BaLaMg<sub>2</sub>Ni (P4/mmm) by SevenNet-l3i5 (machine-learned potential) => E<sub>form</sub> -0.04 eV per atom
K<sub>3</sub>SeTaTe<sub>3</sub> (R3m) by PBEsol => cell volume per atom 36.0 Å^3/atom
C20H12F2N4O4 (C2/c) by MACE-MPA-0+D3(BJ) (machine-learned potential) (remark: doubtful: it relaxed to a cell whose proportions differ from the given one's by over 8%) => cell volume per atom 10.4 Å^3/atom
GeLi<sub>2</sub>Lu<sub>2</sub>Pd<sub>2</sub>Si (R3m) by SCAN0 => calculated minimum direct band gap 1.934 eV
MoN<sub>12</sub>WZr<sub>6</sub> (Cm), uniaxial strain ε = +0.5% along [010] by r2SCAN => distance from Mo to its farthest first-shell neighbor 1.884 angstrom, average lateral strain -0.109 %
cubic perovskite H<sub>3</sub>LiSr by SCAN => cell volume per atom 10.9 Å^3/atom
CaFO (C2/m) by LAK (remark: doubtful) => m<sub>h</sub>* (harmonic average over directions) 7.974 mₑ
I<sub>3</sub>Sn (R-3) by revPBE0 => calculated minimum direct band gap 3.413 eV